First-principles data

Q: What does r2SCAN+rVV10 give for the (10-14) surface of YPtAs (P6_3/mmc, No. 194)?
A: The electron work function is 3.93 eV.

Task: estimate the BEEF-vdW, on RPBE's structures result for the (100) surface of CsPdTe (C2/m) (remark: relaxed again to a volume 12% larger than its try's).
Answer: energy of adsorption Ead of hydrogen at the BEEF-vdW level 0.60 eV, energy of adsorption Ead of sulfur at the BEEF-vdW level -0.16 eV and hydrogen adsorption energy minus sulfur adsorption energy with the BEEF-vdW functional 0.76 eV

Task: estimate the vdW-DF3-opt2 result for Nb5Se2 (I4/mmm, No. 139).
Answer: formation energy from the elements -0.45 eV per atom

Q: What does r2SCAN give for Ca3Ni6SiB2 (R-3m, No. 166)?
A: The bulk modulus B is 116 GPa.

Q: What does r2SCAN give for CuAlTeSe (I2_12_12_1, No. 24)?
A: The r2SCAN-calculated ε_inf is 7.85.

Q: What does r2SCAN give for 1:2 ordered perovskite Ba3MgTa2O9?
A: The equilibrium crystal shape (ECS) elongation is 1, the flatness of the equilibrium crystal habit is 1.23, the area fraction of the dominant facet family in the Wulff shape is 51 %, the mean specific surface energy of the Wulff polyhedron is 1.13 J/m², the nanoparticle formation energy (size 5 nm) is -3.187 eV per atom and the particle sphericity from the Wulff construction is 0.94.

Q: What does r2SCAN give for a dilute Ti impurity in Hf4N5 (I4/m, No. 87)?
A: The dilute heat of solution of Ti is -1.93 eV, the solution energy of Ti referenced to its chemical potential at saturation is 0.46 eV and the ΔV_rel(Ti) is -3.1 Å³.

Task: estimate the the study of a defect in HSE06 (with r2SCAN's lattice and size correction) result for a Mo interstitial in MgMoN2 (P6_3/mmc, No. 194).
Answer: donor level below the CBM (HSE06) 0.43 eV, defect acceptor charge transition level (CTL) relative to EV from the HSE06 hybrid functional 1.03 eV and HSE06 trap depth of the deepest defect level, relative to the nearest band edge 0.43 eV

Q: What does r2SCAN+rVV10 give for LiTiPtAl (F-43m, No. 216)?
A: The calculated band gap is 1.18 eV.

Task: estimate the r2SCAN+rVV10 result for Cd2ZnTe2Se (Cmc2_1, No. 36).
Answer: formation energy from the elements -0.59 eV per atom

Q: What does r2SCAN+rVV10 give for the (100) surface of Li3TaO4 (P2/c, No. 13) (remark: about 0.5 eV more on a face of like energy)?
A: The semilocal EA is 0.88 eV and the semilocal ionization energy is 5.97 eV.

Q: What does r2SCAN give for Ba3Al2Si3 (Cmcm)?
A: The net magnetization is 0.00 Bohr magnetons per atom.

Q: What does r2SCAN+rVV10 give for Bi3RuO7 (C222_1, No. 20)?
A: The mass density is 9.01 g cm⁻³, the signed distance to the hull of all other phases (positive above) is 14 meV/atom and the crystal binding energy relative to isolated atoms is 4.41 eV per atom.

Task: estimate the the study of adsorption in HSE06+D4 (starting from r2SCAN's structures) result for the (010) surface of HfTi2C3 (Immm).
Answer: ΔE_ads of H (HSE06-D4) -0.94 eV

Q: What does HSE06 give for SrGa2Te2Se2 (Fddd, No. 70)?
A: The formation energy from the elements is -1.04 eV per atom.

Q: What does r2SCAN+rVV10 give for Zn3BeO4 (I-42m, No. 121)?
A: The calculated minimum direct band gap is 2.10 eV.